Simulation summary

MACE-MPA-0 (machine-learned potential) run on KLaHf₂O₆ (#123) (remark: without LO-TO splitting) finished: highest-frequency Γ mode without LO–TO splitting = 769 cm^-1
r²SCAN run on Pb₂SnZnTe₄ (#166) finished: D_calc = 7.377 g/cm³, average nearest-neighbour interatomic distance = 3.105 Å, a-axis lattice constant = 4.436 Å, lattice parameter c = 43.95 Å, average distance from the Zn site to its 6 nearest neighbors = 2.968 Å